* InAlAsSb [P3m1], neutral antisite Sb on the In sublattice, 36-atom supercell: HSE06 (remark: doubtful: the step to a band edge, which was taken from another method's bands, may not hold here) computed largest energy gap near the Fermi level 1.036 eV, computed HOMO-LUMO gap 1.036 eV
* Mg5Zn3O8 [R3m]: HSE06 computed largest energy gap near the Fermi level 4.242 eV, computed HOMO-LUMO gap 4.242 eV
* platinum(IV) selenide (PtSe2), neutral antisite Pt on the Se sublattice in a sheet, 36-atom supercell: PBEsol computed largest energy gap near the Fermi level 1.399 eV, computed HOMO-LUMO gap 1.399 eV
* HfSSe, P substituting for S in a sheet, 14.3% P: PBEsol (remark: doubtful: the moment doesn't fit the electron count, so bands are partly filled on this k-mesh) computed largest energy gap near the Fermi level 0.675 eV, computed HOMO-LUMO gap 0.000 eV